r2SCAN meta-GGA run on extra molybdenum atom in a low-density model of amorphous SiO2, +1 charge state, average over supercells (remark: not checked against measurements; the glass is a bond-switching model) finished: barrier for 10 Å migration out of its deepest site = 0.77 eV
HSE06 on r²SCAN geometries run on glassy In2O3, In atom (bonded to 5 O at 2.06 to 2.25 Å), pristine structure from quench run 5 (remark: such values missed their lab check, which had only other elements; a learned potential made the glass) finished: ¹¹⁵In NQCC (C_Q) = 256 MHz
r²SCAN+rVV10//rev-vdW-DF2 run on the reaction Ru(PF3)* → Ru* + PF3* on Ru(0001) precovered with 5.9 CO per nm², 1.02 nm² cell (remark: the same calculation in rev-vdW-DF2 missed its lab check on clean surfaces' barriers; a bond is so stretched that an adsorbate may be little more than its pieces; a ligand is bound by another atom than usual) finished: forward barrier Ea,fwd, referenced to the adsorbed reactant = 0.26 eV
HSE06 hybrid DFT run on H_i defect in amorphous In-Ga-Zn oxide, cation ratio In:Ga:Zn = 1:1:2, averaged over samples, Fermi level at EC, chemical potential from ½H2 (remark: a learned potential made the glass; the activation energy is too high, to judge by measurements) finished: E_f + Em (lowest formation energy, long-range migration barrier), q = +1 = 0.24 eV